First-principles data

Q: What does r2SCAN give for an extra Cu atom in hydrogenated amorphous silicon carbonitride (SiCN:H) with 39% H (charge +1, mean over cells) (remark: not checked against measurements; the glass is a bond-switching model)?
A: The migration barrier over 10 Å from the lowest-energy site is 1.39 eV.

Task: estimate the HSE06 on r2SCAN geometries result for an extra Al atom in amorphous SiO2 (charge 0, mean over cells) (remark: not checked against measurements; a learned potential made the glass; a lower path may be missing; charge or spin leaves the guest in some cells).
Answer: migration barrier over 10 Å from the lowest-energy site 2.60 eV

Task: estimate the PBEsol on r2SCAN geometries result for interstitial K in amorphous Na₂Si₂O₅ (charge q = +1, average of all cells) (remark: not checked against measurements; a learned potential made the glass).
Answer: migration barrier over 10 Å from the lowest-energy site 0.99 eV

Task: estimate the HSE06 on r2SCAN geometries result for Ge interstitial in hydrogenated amorphous silicon nitride (a-SiN:H, 20 at.% H) (charge q = 0, average of all cells) (remark: not checked against measurements; the glass is a bond-switching model; a lower path may be missing; the guest binds to a flaw of the glass in some cells).
Answer: migration barrier over 10 Å from the lowest-energy site 2.94 eV

Task: estimate the r2SCAN+rVV10 on r2SCAN geometries result for an interstitial Cu in organosilicate glass (SiCOH), CH3/Si = 1/3 (charge q = 0, average of all cells) (remark: not checked against measurements; the glass is a bond-switching model).
Answer: migration barrier over 10 Å from the lowest-energy site 0.55 eV

Q: What does HSE06 on r2SCAN geometries give for interstitial Ru in amorphous Y₂Si₂O₇ (charge q = +2, average of all cells) (remark: not checked against measurements; a learned potential made the glass)?
A: The migration barrier over 10 Å from the lowest-energy site is 3.29 eV.

Q: What does HSE06 on r2SCAN geometries give for an extra Co atom in porous organosilicate glass (SiCOH) with two methyl groups to three Si (charge 0, mean over cells) (remark: not checked against measurements; the glass is a bond-switching model; charge or spin leaves the guest in some cells; a saddle is unconfirmed; a lower path may be missing; an electronic state is unsure)?
A: The migration barrier over 10 Å from the lowest-energy site is 2.47 eV.

Q: What does HSE06 on r2SCAN geometries give for Na interstitial in hydrogenated amorphous silicon carbonitride (a-SiCN:H, 39 at.% H) (charge q = 0, average of all cells) (remark: not checked against measurements; the glass is a bond-switching model; charge or spin leaves the guest in some cells)?
A: The migration barrier over 10 Å from the lowest-energy site is 0.90 eV.